Mg3Nb6O11 [#164], P on the O site (next to 1 Mg and 3 Nb), site fraction 1/22 by r2SCAN (remark: doubtful) -> energy of substitution 5.64 eV
InAl2PSb2 [#156] by HSE06 -> calculated largest gap near EF 0.427 eV, calculated E_gap (HOMO-LUMO) 0.427 eV
Ba2Pd4As3Bi [#21], Ag on the Pd site (site 2 of 3), site fraction 1/12 by HISS -> N(E) within ~0.4 eV of EF 0.395 states/eV per atom
Ti8Zn [#139], (0 0 1) face, d_slab = 7.8 Å by WC -> N(E) within ~0.2 eV of EF 1.345 states/eV per atom
CaYNi2As2 [#164] by PBEsol -> c33 116.2 GPa, c44 45.33 GPa, ν (Hill average) 0.278
Ti6In2N [#164] by HSE06 -> N(E) within ~0.2 eV of EF 0.823 states/eV per atom
CoPdNi2 [#187], (11-20) face, d_slab = 7.7 Å by r2SCAN -> net magnetic moment μ 0.93 μB per atom
Sr2Zn3O5 [Immm], (010) surface, 4.2 Å film by HSE12s -> calculated lowest direct bandgap 3.614 eV
SnSbTe3 [#11], atomically thin sheet, 1-layer-thick film by r²SCAN+rVV10 -> cleavage energy Ecl 0.35 J/m²
LaAuS2 [#12], Sr on the La site, site fraction 1/9 by PBEsol -> energy of substitution 1.85 eV
monoclinic wolframite-type CuWO4 [P2/c], (010) surface, 11.0 Å film by HSEsol (remark: not the ground state) -> IP 9.17 eV
strontium dialuminate (SrAl4O7) [#15], Te on the Al site (site 1 of 2), site fraction 1/8 by SevenNet-0+D3(BJ) (machine-learned potential) -> energy of substitution 7.38 eV
Hf2Au8Zn [#71], (0 0 1) face, d_slab = 12.7 Å by HSE06 -> calculated energy band gap 0.00 eV
W3MoCrN5 [P3m1], Ta substituting for W (site 2 of 3), 1 in 12 by r²SCAN+SOC -> N(E) within ~0.4 eV of EF 0.625 states/eV per atom
SrLa2ZrO6 [#146], Ti on the Zr site, site fraction 1/4 by HSE06 -> a-axis lattice constant 5.980 Å, c lattice constant 15.22 Å, average distance from the impurity site to the 6 nearest atoms 2.010 Å, relative change in mean atomic volume -1.670 %
Fe3Co4NiB4 [#38], Cu on the Co site (next to 4 B, 2 Co and 9 Fe), site fraction 1/12 by PBEsol -> energy of substitution 0.98 eV
Ti2Nb5Mo [I4/mmm] by r2SCAN -> a-axis lattice constant 4.614 Å, c lattice constant 13.09 Å
BaSr2Pd2 [#36], (1 1 0) face, d_slab = 13.2 Å by mBEEF (remark: doubtful: it includes the strain energy of another functional's geometry) -> specific surface energy 0.56 J/m²
TiAl2 [#194], vanadium on the Ti site, site fraction 1/12 by LDA -> N(E) within ~0.4 eV of EF 0.516 states/eV per atom
ScZrSi [P4/nmm], (100) surface, 4.0 Å film by r²SCAN+rVV10 -> vacuum work function 3.22 eV
Ti3B4 [#71], Br on the B site (3-fold site), 5% Br-doped by r2SCAN -> N(E) within ~0.4 eV of EF 0.301 states/eV per atom
Ba3YNb2O9 [#164], neutral Nb vacancy defect, 30-atom supercell by r2SCAN -> N(E) within ~0.4 eV of EF 0.705 states/eV per atom
Mn2IrAl [F-43m] by PBEsol+SOC -> N(E) within ~0.2 eV of EF 1.208 states/eV per atom, highest spin magnetic moment among all atomic sites 3.360 μB, highest atom-resolved orbital moment mL in absolute value 0.065 μB
r-boron nitride [#160], neutral B interstitial, 50-atom simulation cell, B-rich chemical potentials by LDA (remark: doubtful: it includes the strain energy of another functional's geometry) -> ΔEf 6.60 eV